[LDA] CaMnRhP₂ (space group I4̄m2, #119) (remark: doubtful: it includes the strain energy of another functional's geometry): ΔEf = -1.00 eV per atom
[r2SCAN] V₂Ni₃PtSi₆ (space group Fmm2, #42): mean density of states in a window of roughly ±0.4 eV centred on EF = 0.479 states/eV per atom, spin polarisation in the vicinity of the Fermi level = 48.01 %, max. atomic spin moment ms = 0.885 Bohr magnetons
[r2SCAN] Ga4AlPSb4 (space group R3m): mean density of states in a window of roughly ±0.2 eV centred on EF = 0.030 states/eV per atom
[HISS] SrCa2Zn2 (space group P4/mbm), Cd substituting for Ca, 12.5% Cd: mean density of states in a window of roughly ±0.4 eV centred on EF = 0.585 states/eV per atom